| compound | space group | case | functional | result |
|---|---|---|---|---|
| SnZrS2Te2 | P-6m2 | - | r²SCAN+rVV10 | volume 26.5 Å³/atom |
| YScSi2O7 | C2 | +1.5% biaxial strain in the (001) plane | DFT-LDA | electron effective mass 1.98 m_e |
| GeSi5N8 | Pm | - | GFN1-xTB (tight binding) | theoretical smallest direct gap 4.113 eV |
| Re4As6S3 | R3m | -2% uniaxial strain along [11-20] | DFT (PBEsol) | lattice constant a 6.962 Å; lattice constant c 17.21 Å; density 9.017 g/cm³; mean distance to the nearest neighbour 2.378 Å; shortest distance from S to its first shell of neighbours 2.316 Å; longest distance from S to its first shell of neighbours 2.332 Å |